First-principles data

orthorhombic TiTaZr₂Si₈ (space group C222, #21) / LDA (remark: doubtful: it includes the strain energy of another functional's geometry) / alloy formation enthalpy from the F222 parent compounds ZrTiSi₄ and ZrTaSi₄: -5.897 meV/atom